Formula, Space group, System, Functional, Result
Sn2S2SeTe, P3m1, -1% uniaxial strain along [0001], DFT (LDA), density of states within about 0.4 eV of the Fermi level 0.271 states/eV per atom
Nb6AlSiC4, P-6m2, shear strain of +1.5% between the [11-20] and [1-100] directions, DFT-r2SCAN, density of states within about 0.4 eV of the Fermi level 0.362 states/eV per atom; energy relative to the unstrained cell 1.122 meV/atom; shear stress 1.803 GPa